Simulation summary

DD-r2SCAN predicts that a gallium-on-arsenic antisite defect (Ga_As) in zinc-blende AsGa (in its lowest form at each charge) has a relaxation volume of the defect with charge -1, electron chemical potential at the VBM of 4.7 Å^3, a relaxation volume (charge state -1, electron reservoir at the CBM) of -13.5 Å^3, a sensitivity of the defect formation energy to biaxial tensile strain in the (001) plane, charge state -1, electron chemical potential at the VBM of -25 meV/%, a strain derivative of the defect formation energy for uniaxial stress along [110] (tensile strain positive), charge state -1, E_F at the VBM, minimum over defect orientations of -33 meV/% and a strain coefficient of the formation energy (tension positive) for uniaxial loading along [110] with free lateral relaxation, most positive over orientations, charge -1, Fermi level at E_V of 8 meV/%.